- Au$_8$Sn (space group I4/mmm, no. 139), (001) surface, 4.1 Å film: DFT (r2SCAN) average nearest-neighbour interatomic distance 2.824 Å, height difference between the highest and lowest nuclei in the film 2.507 Å, minimum nearest-neighbour distance 2.803 Å
- PtSeTe (space group P3m1, no. 156), (11$\bar{2}$0) surface, 3.9 Å film: DFT (PBEsol) average nearest-neighbour interatomic distance 2.504 Å, height difference between the highest and lowest nuclei in the film 2.701 Å, minimum nearest-neighbour distance 2.504 Å
- Cs2HgClBr3 (space group Immm), (100) surface, 5.4 Å film: hybrid DFT (HSE06) average nearest-neighbour interatomic distance 2.937 Å, height difference between the highest and lowest nuclei in the film 3.923 Å, minimum nearest-neighbour distance 2.643 Å
- Pb$_5$S$_2$Se$_3$ (space group Immm, no. 71), (001) surface, 10.6 Å film: hybrid DFT (HSE06) average nearest-neighbour interatomic distance 2.897 Å, height difference between the highest and lowest nuclei in the film 8.484 Å, minimum nearest-neighbour distance 2.826 Å
- SrRhNiSb$_2$ (space group P4/nmm, no. 129), (100) surface, 8.9 Å film: DFT (r2SCAN) average nearest-neighbour interatomic distance 2.671 Å, height difference between the highest and lowest nuclei in the film 7.172 Å, minimum nearest-neighbour distance 2.474 Å
- Pt$_2$AuZn$_3$ (space group P4/mmm, no. 123), (110) surface, 6.0 Å film: DFT (r2SCAN) average nearest-neighbour interatomic distance 2.636 Å, height difference between the highest and lowest nuclei in the film 4.275 Å, minimum nearest-neighbour distance 2.561 Å
- AgAs$_2$ (space group P2$_1$/c, no. 14), (001) surface, 11.5 Å film: DFT (PBEsol) average nearest-neighbour interatomic distance 2.463 Å, height difference between the highest and lowest nuclei in the film 10.70 Å, minimum nearest-neighbour distance 2.335 Å
- Sc$_2$Zr$_2$N$_3$ (space group C2/m, no. 12), (001) surface, 5.4 Å film: DFT (r2SCAN) average nearest-neighbour interatomic distance 2.158 Å, height difference between the highest and lowest nuclei in the film 3.740 Å, minimum nearest-neighbour distance 2.126 Å
- Ti$_3$Zn$_2$N (space group P4$_1$32, no. 213), (001) surface, 8.4 Å film: DFT (r2SCAN) average nearest-neighbour interatomic distance 2.163 Å, height difference between the highest and lowest nuclei in the film 7.758 Å, minimum nearest-neighbour distance 1.840 Å
- FrLuS$_2$, film with its surfaces parallel to the (11$\bar{2}$0) planes, about 8 Å thick (on the ordered crystal's own axes), with K for the outermost Fr: DFT (PBEsol) average nearest-neighbour interatomic distance 2.762 Å, thickness between the outermost atoms 6.143 Å, nearest-neighbour separation between a substitutional atom and the host film 3.475 Å
- W$_2$Co$_3$Ni$_3$ (space group R32, no. 155), (10$\bar{1}$0) surface, 9.7 Å film: DFT (r2SCAN) average nearest-neighbour interatomic distance 2.349 Å, height difference between the highest and lowest nuclei in the film 8.269 Å, minimum nearest-neighbour distance 2.282 Å
- FrTl$_2$Cl$_3$ (space group I4/mmm, no. 139), (100) surface, 4.7 Å film: hybrid DFT (HSE06) average nearest-neighbour interatomic distance 3.083 Å, height difference between the highest and lowest nuclei in the film 3.293 Å, minimum nearest-neighbour distance 2.997 Å
- ZnIr2Sn2 (space group P-3m1), (10-10) surface, 11.3 Å film: DFT (r2SCAN) average nearest-neighbour interatomic distance 2.625 Å, height difference between the highest and lowest nuclei in the film 10.17 Å, minimum nearest-neighbour distance 2.512 Å
- KFeAs (space group P4/nmm, no. 129), (100) surface, 5.8 Å film: DFT (PBEsol) average nearest-neighbour interatomic distance 2.621 Å, height difference between the highest and lowest nuclei in the film 5.322 Å, minimum nearest-neighbour distance 2.300 Å
- ZrIrCu (space group Cmcm, no. 63), (100) surface, 4.2 Å film: DFT (r2SCAN) average nearest-neighbour interatomic distance 2.553 Å, height difference between the highest and lowest nuclei in the film 1.971 Å, minimum nearest-neighbour distance 2.547 Å
- YAl (space group Cmcm), (001) surface, 11.0 Å film: DFT (PBEsol) average nearest-neighbour interatomic distance 2.890 Å, height difference between the highest and lowest nuclei in the film 8.959 Å, minimum nearest-neighbour distance 2.701 Å
- ZrTiAs$_2$ (space group R3m, no. 160), (11$\bar{2}$0) surface, 3.7 Å film: DFT (r2SCAN) average nearest-neighbour interatomic distance 2.543 Å, height difference between the highest and lowest nuclei in the film 2.319 Å, minimum nearest-neighbour distance 2.532 Å
- WFe$_2$Al (space group P4/mmm, no. 123), (110) surface, 12.1 Å film: DFT (r2SCAN) average nearest-neighbour interatomic distance 2.462 Å, height difference between the highest and lowest nuclei in the film 10.56 Å, minimum nearest-neighbour distance 2.343 Å
- Pt$_4$PdZn$_5$ (space group P4/mmm, no. 123), (110) surface, 8.0 Å film: DFT (r2SCAN) average nearest-neighbour interatomic distance 2.618 Å, height difference between the highest and lowest nuclei in the film 6.239 Å, minimum nearest-neighbour distance 2.585 Å
- LuFe$_4$Ge$_2$, film with its surfaces parallel to the (100) planes, about 10 Å thick, with Pb for the outermost Ge: DFT (PBEsol) average nearest-neighbour interatomic distance 2.402 Å, thickness between the outermost atoms 11.53 Å, nearest-neighbour separation between a substitutional atom and the host film 2.667 Å
- monoclinic WMo3ReS10 (space group No. 8), nanosheet, 2-layer: r²SCAN+D3(BJ) average nearest-neighbour interatomic distance 2.392 Å, thickness between the outermost atoms 9.226 Å, mean interlayer d-spacing 6.126 Å
- InGa$_4$As$_2$Sb$_3$ (space group R3m, no. 160), (11$\bar{2}$0) surface, 4.3 Å film: DFT (r2SCAN) average nearest-neighbour interatomic distance 2.524 Å, height difference between the highest and lowest nuclei in the film 2.843 Å, minimum nearest-neighbour distance 2.396 Å
- Mn$_3$Ni (space group I4/mmm, no. 139), (100) surface, 8.7 Å film: DFT (PBEsol) (remark: doubtful) average nearest-neighbour interatomic distance 2.414 Å, height difference between the highest and lowest nuclei in the film 7.069 Å, minimum nearest-neighbour distance 2.381 Å
- CeAl$_2$Ge$_2$ (space group P$\bar{3}$m1, no. 164), (10$\bar{1}$1) surface, 9.7 Å film: DFT (PBEsol) average nearest-neighbour interatomic distance 2.585 Å, height difference between the highest and lowest nuclei in the film 7.148 Å, minimum nearest-neighbour distance 2.444 Å